Simulation summary

Compound; Symmetry; System; Theory; DOS near EF (about ±0.4 eV) [states/eV per atom]; Spin polarisation in the vicinity of the Fermi level [%]; Largest on-site spin moment [μB]
Mo3VSe3Te5; P3m1; at 6 GPa; MS1; 0.136; -21.11; 0.966